{"formula": "diamond cubic silicon", "sg": "Fd-3m", "case": "As_{i} center, ground-state configuration in each charge state", "xc": "r2SCAN", "lowest eigenvalue of the elastic dipole tensor in charge state +1, with the Fermi level at the VBM (positive for lattice expansion) [eV]": 10.5, "middle principal elastic dipole moment at charge +1, Fermi level at VBM (sign convention: positive expands the crystal) [eV]": 10.9, "largest elastic dipole eigenvalue at charge +1, Fermi energy at the valence-band maximum (positive if the lattice expands) [eV]": 21.3}